First-principles data

NdPd4As2 (space group P42/mnm, #136) was studied in r²SCAN, where its mass density equals 9.76 g/cc, its energy relative to competing phases equals -15 meV/atom and its density of states at the Fermi level equals 0.51 per eV per atom.
Y2Mo4O15 (space group P-1, #2) (ISPIN = 1) was studied in r2SCAN+U, where its mass density equals 4.27 g/cc.
Within r²SCAN, CaLaGe3 (space group Fmmm) is found to have a mass density of 5.08 g/cc, an energy relative to competing phases of 18 meV/atom, a cohesive energy of the solid of 4.28 eV atom⁻¹ and a density of states at the Fermi level of 0.16 per eV per atom.
Within r²SCAN, Ba2La2Cu2Ti2O11 (space group P4/mmm, #123) is found to have a mass density of 6.44 g/cc, an energy relative to competing phases of -18 meV/atom and a cohesive energy of the solid of 6.13 eV atom⁻¹.
V3O7(OH) (space group P21/m, #11) was studied in r2SCAN+U, where its mass density equals 3.40 g/cc and its energy relative to competing phases equals 32 meV/atom.
Within r2SCAN+U, Ba3CoTa2O9 (space group P-3m1, #164) is found to have a mass density of 7.87 g/cc and an energy relative to competing phases of -62 meV/atom.
Y2CH (space group R-3m, #166) was studied in r²SCAN, where its mass density equals 4.88 g/cc, its energy relative to competing phases equals 31 meV/atom and its density of states at the Fermi level equals 0.35 per eV per atom.
Zr2PdSb3 (space group P-4m2) was studied in rev-vdW-DF2, where its mass density equals 8.09 g/cc, its energy relative to competing phases equals 54 meV/atom and its density of states at the Fermi level equals 0.51 per eV per atom.
Within r²SCAN, Co2In3 (space group C2/m, #12) is found to have a mass density of 8.38 g/cc, an energy relative to competing phases of 86 meV/atom, a cohesive energy of the solid of 3.25 eV atom⁻¹ and a density of states at the Fermi level of 0.33 per eV per atom.
Within PBEsol, GaSiO3 (space group P21) is found to have a mass density of 3.23 g/cc and an energy relative to competing phases of 83 meV/atom.
Within r²SCAN, Ti3Tc2Sn (space group P4/mmm) is found to have a mass density of 7.87 g/cc, an energy relative to competing phases of -2 meV/atom, a cohesive energy of the solid of 5.49 eV atom⁻¹ and a density of states at the Fermi level of 0.29 per eV per atom.
Within r²SCAN, Cr3Te4 (space group C2/m, #12) is found to have a mass density of 6.31 g/cc, an energy relative to competing phases of -14 meV/atom, a cohesive energy of the solid of 3.25 eV atom⁻¹ and a density of states at the Fermi level of 0.32 per eV per atom.
Within r²SCAN, Ba2Ta5O9 (space group P4/mmm) is found to have a mass density of 10.35 g/cc, an energy relative to competing phases of 15 meV/atom, a cohesive energy of the solid of 7.17 eV atom⁻¹ and a density of states at the Fermi level of 0.13 per eV per atom.
Within r2SCAN+rVV10, 3R-InSe is found to have a mass density of 5.45 g/cc, an energy relative to competing phases of -42 meV/atom and a cohesive energy of the solid of 3.32 eV atom⁻¹. Measurements on it find a density of 5.59 g/cm³ (rhombohedral).
Within r²SCAN, SrIr2O6 (space group P-31m) is found to have a mass density of 7.46 g/cc, an energy relative to competing phases of 13 meV/atom and a cohesive energy of the solid of 5.08 eV atom⁻¹.
Within r²SCAN, YNi5Zn7 (space group Imm2, #44) is found to have a mass density of 7.99 g/cc, an energy relative to competing phases of 23 meV/atom, a cohesive energy of the solid of 3.18 eV atom⁻¹ and a density of states at the Fermi level of 0.45 per eV per atom.